Crystal & System & Functional & Remark & Hf 4f7/2 binding energy shift relative to the substrate peak [eV] & Hf 4f7/2 core-level shift excluding final-state screening, relative to the same line of the substrate [eV] & Relaxation contribution to the Hf 4f7/2 chemical shift with respect to the substrate peak [eV] \\
\hline
clean monoclinic HfO2(001) slab & surface Hf atom (bonded to 6 O, and to Cl of the adsorbate; 1.2 Å below the adsorbate-free surface's top heavy atom) beside reacted SiCl4 (split into Cl3Si (on Hf and O) and Cl (on Hf)), 0.95 nm⁻² coverage & r2SCAN ΔSCF on r2SCAN+rVV10 geometries & its lab check passed, but had no case like this; the surface is metastable, as it has a lower form; includes a rearrangement of the slab; other products may be lower; less sure for a transition metal in a compound & 0.41 & 0.34 & 0.07 \\